HSE06 gives the Y_Zr–H_i complex in baddeleyite (zirconium oxide) (charge -1, spin 1/2, about C1 symmetry, nucleus: Zr with 7 O at 2.14 to 2.26 Å and 1 H at 2.35 Å, with the most spin) (remark: hardly checked against measurements for such a metal; this charge is never the stable one; the orbital term is left out, and may be large; the isotropic part lacks core polarization) an axial hyperfine parameter b of ⁹¹Zr (defined by A∥ = a + 2b) of -11.2 MHz.

PBEsol on HSE06 geometries gives the Si_Hf–W_Hf complex in ordered Hf0.5Zr0.5O2 in #7 (polar orthorhombic phase, Hf and Zr in alternate (001) planes, charge -1, spin 3/2, about C1 symmetry, nucleus: Zr with 7 O at 2.06 to 2.30 Å, 3.34 Å from the atom with the most spin) (remark: hardly checked against measurements for such a metal; the isotropic part lacks core polarization) an axial hyperfine parameter b of ⁹¹Zr (defined by A∥ = a + 2b) of 0.21 MHz.